Crystal	Symmetry	System	Method	Remark	Result
C	Fd$\bar{3}$m	S substituting for C at an intrinsic stacking fault (ISF) on (111), q = 0	r²SCAN (VASP)	not checked against measurements; a lower structure may be missing	segregation energy at the site closest to the fault plane (negative = bound) -0.578 eV; change in fault energy per 1% of sites, estimated for a dilute random solid solution -26.9 mJ/m²
W	Im$\bar{3}$m	W-site Ta at the energy barrier top for 1/2[1$\bar{1}$1] shear on (110)	r2SCAN	not checked against measurements	segregation energy at the site closest to the fault plane (negative = bound) -0.030 eV; change in fault energy per 1% of sites, estimated for a dilute random solid solution 3.8 mJ/m²
SiC	P6$_3$mc	one V atom replacing one Si atom at the (0001)-plane stacking fault SF(4,1), 4H stacking, Zhdanov indices ordered towards the Si face, total charge +1 e	PBEsol on rescaled r²SCAN geometries (VASP)	not checked against measurements; uncertain by about 0.005 eV from the potential step across the fault	energy change on moving the guest from a bulk cubic site on its lower-energy side of the polar fault to the site nearest the fault plane (negative if bound) 0.060 eV; energy change on moving the guest from a bulk cubic site on its lower-energy side of the polar fault to the lowest-energy site near the fault (negative if bound) 0.001 eV
GaAs	F$\bar{4}$3m	Se substituting for As at an intrinsic stacking fault (ISF) on (111), q = +1	PBEsol on rescaled r²SCAN geometries (VASP)	not checked against measurements; uncertain by about 0.005 eV from the potential step across the fault	dopant segregation energy at the site closest to the fault plane, taken from the side of the polar fault with the lower dopant energy, negative values meaning segregation is favored -0.025 eV
Ge	Fd-3m	As on Ge's site at the extrinsic stacking fault on (111), charge +1	HSE06 on r²SCAN geometries (VASP)	not checked against measurements	segregation energy at the site closest to the fault plane (negative = bound) -0.010 eV; minimum segregation energy among sites near the fault, negative if attractive -0.029 eV
InN	P6$_3$mc	Ge_In at the (0001) I1 stacking fault, q = +1	HSE06 on r²SCAN geometries	not checked against measurements	dopant segregation energy at the site closest to the fault plane, taken from the side of the polar fault with the lower dopant energy, negative values meaning segregation is favored 0.037 eV; dopant segregation energy at the most favorable site near the fault, taken from the side of the polar fault with the lower dopant energy, negative values meaning segregation is favored -0.003 eV
single P-for-Ti substitution 4.2 Å deep in the Si-terminated C49-TiSi$_2$(021) slab	-	axes a < c < b, P relaxes off the site	RPBE on rescaled rev-vdW-DF2 geometries	the same calculation in rev-vdW-DF2 missed its lab check on pure metals; the real surface would probably be partly covered by its own adatoms; reference state: metastable, as a structure with a displaced host atom lies over 1 eV lower	seg. energy (ref. like site at depth 4.5 Å, negative favors this site) -0.40 eV
Al	Fm-3m	Ta on Al's site at the top of the slip by 1/6[11-2] on (111)	PBEsol on r²SCAN geometries	not checked against measurements; the reference site may not be converged	segregation energy at the site closest to the fault plane (negative = bound) 0.051 eV